Computed values

Task: estimate the DD-PBE0 on HSE06 geometries result for O-site F adjacent to Hf-site La in HfZrO₄ (Pc) (ferroelectric orthorhombic phase with alternating (001) planes of Hf and Zr, q = -1, S = 1/2, at the O site neighboring 1 Hf and 2 Zr at 2.11 Å on average, near-C1 symmetry).
Answer: total net spin on fluorine atoms 0.01 electrons, total net spin on hafnium atoms 0.14 electrons, total net spin on lanthanum atoms 0.00 electrons, total net spin on oxygen atoms 0.31 electrons and total net spin on zirconium atoms 0.53 electrons

Q: What does r2SCAN on HSE06 geometries give for N-site F adjacent to N-site P in wurtzite GaN (P6₃mc) (q = +1, S = 1/2, approximately C1 symmetry) (remark: this charge is never the stable one)?
A: The total net spin on fluorine atoms is 0.10 electrons, the total net spin on gallium atoms is 0.53 electrons, the total net spin on nitrogen atoms is 0.34 electrons and the total net spin on phosphorus atoms is 0.03 electrons.

Q: What does PBEsol on HSE06 geometries give for O-site F adjacent to Ge-site Y in α-quartz GeO₂ (q = -1, S = 1/2, approximately C1 symmetry) (remark: this charge is never the stable one)?
A: The total net spin on fluorine atoms is 0.13 electrons, the total net spin on germanium atoms is 0.44 electrons, the total net spin on oxygen atoms is 0.40 electrons and the total net spin on yttrium atoms is 0.04 electrons.

Task: estimate the PBEsol on HSE06 geometries result for O-site F adjacent to Si-site P in Si₂N₂O (Cmc2₁) (q = +1, S = 1/2, approximately C1 symmetry).
Answer: total net spin on fluorine atoms 0.00 electrons, total net spin on nitrogen atoms 0.40 electrons, total net spin on oxygen atoms 0.07 electrons, total net spin on phosphorus atoms 0.50 electrons and total net spin on silicon atoms 0.03 electrons

Q: What does HSE06 give for F on O's site next to Nb on Hf's site in monoclinic HfO2 (P21/c) (charge -1, spin 1/2, on the O site with 3 Hf at a mean 2.08 Å, about C1 symmetry) (remark: this charge is never the stable one)?
A: The total net spin on fluorine atoms is 0.01 electrons, the total net spin on hafnium atoms is -0.12 electrons, the total net spin on niobium atoms is 0.97 electrons and the total net spin on oxygen atoms is 0.13 electrons.

Task: estimate the r2SCAN on HSE06 geometries result for O-site F adjacent to Mg-site Ga in MgO (Fm3̄m) (charge state +1, S = 1/2, approximately C_4v symmetry) (remark: this charge is never the stable one).
Answer: total net spin on fluorine atoms 0.09 electrons, total net spin on gallium atoms 0.41 electrons, total net spin on magnesium atoms 0.08 electrons and total net spin on oxygen atoms 0.42 electrons